DFT results

formula & symmetry & system & theory & remark & result \\
\hline
CrAsO4 & I-4 & on the lattice of AlAsO4 & optB86b-vdW+U & - & calculated E$_{gap}$ 0.0 eV \\
AlInSb$_{2}$ & P3m1, no. 156 & -1% (0001) biaxial strain & PBEsol & - & m$_{h}$* (harmonic average over directions) 0.091 m_e; energy difference ΔE with respect to the unstrained lattice 2.431 meV/atom; half-trace of the in-plane stress tensor (compression negative) -1.064 GPa \\
MgLi$_{7}$ & P$\bar{6}$m2, no. 187 & +2.4% (0001) biaxial strain & MACE-MPA-0 (machine-learned potential) & - & energy difference ΔE with respect to the unstrained lattice 2.398 meV/atom; half-trace of the in-plane stress tensor (compression negative) 0.777 GPa \\
AlScBi$_{2}$O$_{6}$ & P4/mmm, no. 123 & at 16 GPa & r2SCAN & - & a-axis length 3.836 angstrom; c lattice constant 7.540 angstrom; density 8.771 g/cm^3; mean nearest-neighbour distance 2.017 angstrom; shortest center-to-vertex distance in the Bi coordination polyhedron 2.647 angstrom; longest Bi–X distance (X = first-shell neighbor) 2.732 angstrom \\
Sb$_{2}$Te$_{3}$ & - & two-dimensional crystal, +1.6% uniaxial strain along the shortest lattice vector & PET-OMat-S (machine-learned potential) & - & energy difference ΔE with respect to the unstrained lattice 1.184 meV/atom; uniaxial membrane stress (negative in compression) 0.693 N/m \\
ordered In0.5Ga0.25Al0.25N & P3m1 & - & PBEsol & - & a-axis length 3.333 angstrom; c lattice constant 10.94 angstrom; density 6.032 g/cm^3; mean nearest-neighbour distance 1.989 angstrom; shortest center-to-vertex distance in the N coordination polyhedron 1.887 angstrom; longest N–X distance (X = first-shell neighbor) 2.185 angstrom \\
Si$_{3}$GeC$_{2}$ & Cc, no. 9 & - & r2SCAN & - & volume per atom 13 Å3/atom \\
GaScCu$_{2}$O$_{4}$ & P$\bar{3}$m1, no. 164 & - & LDA & - & volume per atom 11 Å3/atom \\
Ru$_{2}$MoTi & P4/mmm, no. 123 & - & MACE-MPA-0 (machine-learned potential) & without LO-TO splitting & top zone-centre optical mode 267 cm⁻¹ \\
ZnMg$_{5}$S$_{6}$ & Cmmm, no. 65 & - & r2SCAN & - & m$_{h}$* (harmonic average over directions) 0.569 m_e \\
half-Heusler ZnLiP & - & under biaxial strain of +2% in the (001) plane, other dimensions fixed & PBE & - & m$_{h}$* (harmonic average over directions) 0.207 m_e \\
Al$_{2}$LuScO$_{6}$ & P$\bar{3}$m1, no. 164 & at 5 GPa & PBEsol & - & calculated direct gap E$_{g}$,dir 4.396 eV \\